Computed values

With r2SCAN+rVV10, we obtain for the reaction SiHCl3(g) → SiHCl2* + Cl* (dissociative adsorption; SiHCl2 goes to the C atom and Cl to the Si atom) at an atom of a step's edge and a top atom bonded to it (bare Si and bare C) on otherwise H-covered 4H-SiC(000-1) with bilayer steps (2.62 nm² cell) a d(Si–C) at the TS (bond formed) of 3.00 Å, a d(Cl–Si) at the TS (bond formed) of 2.73 Å, a TS bond length of the Si–Cl bond that is cleaved of 2.10 Å and a lower bound on the imaginary mode frequency at the first-order saddle point of 55 1/cm.